DFT results

Formula  Case  Method  Remark  Result
clean (100) surface of TiN  reaction WF5* → WF4* + F* (further dissociation; following WF6 → WF5* + F*; the grafted W is bonded to one N of the surface), 1.16 nm² surface cell  r2SCAN+rVV10  its electronic state is in doubt  qB(reacting Ti, TS) 1.84 e; qB(reacting W, TS) 2.05 e; qB(reacting F, TS) -0.75 e
fluorinated rutile TiO2(110), with 5.2 terminal F and 5.2 bridging F per nm²  etch step *TiF + *O + HF(g) + H2O(g) → *TiF-F + *O-H + H2O(g) (HF splitting its H-F bond over TiF and O, with H2O as the proton's relay), 1.15 nm² cell  r2SCAN+rVV10  sensitive to the slab's thickness; the saddle covers only a later part of the step; the surface is metastable, as it has a lower form  Bader atomic charge of the reacting titanium atom in the transition-state structure 2.40 e; Bader atomic charge of the reacting fluorine atom in the transition-state structure -0.64 e
bare Ir(111) surface  reaction TiCl4 → TiCl3* + Cl* (dissociative adsorption), 1.02 nm² surface cell  r2SCAN+rVV10  -  qB(reacting Ti, TS) 1.82 e; qB(reacting Cl, TS) -0.42 e